DFT-r2SCAN predicts that an O atom (bonded to 3 Ga; 2.54 Å from the defect) at an O vacancy holding one H (charge +1; as H on metal; the missing O was bonded to 1 In and 2 Ga; nearest metals Ga at 1.9 Å, In at 2.2 Å, Ga at 2.3 Å, Ga at 3.1 Å and Ga at 3.7 Å) in amorphous In-Ga oxide (In:Ga = 1:2) (remark: such values missed their lab check; a learned potential made the glass) has a quadrupole coupling C_Q of ¹⁷O of 4.88 MHz and a field-gradient asymmetry η of 0.23.